With MS0, we obtain for Ga2Ni4Sr (I4/mcm, No. 140) an electronic DOS in a window of about ±0.4 eV centered on the Fermi energy of 0.786 states/eV per atom.

With PBEsol, we obtain for a (110)-oriented slab of CoMn2Zn (about 8 Å thick) (remark: doubtful) an electronic DOS in a window of about ±0.2 eV centered on the Fermi energy of 0.952 states/eV per atom, a spin polarisation in the vicinity of the Fermi level of -12.09 % and a largest on-site spin moment of 3.393 μ_B.

With LDA, we obtain for the (001) surface of FePt2 (I41/amd, No. 141) (17.2 Å film) a computed band gap Eg of 0.00 eV.

With PBEsol, we obtain for Au3Ag4In2 (C2/m) a computed band gap Eg of 0.00 eV.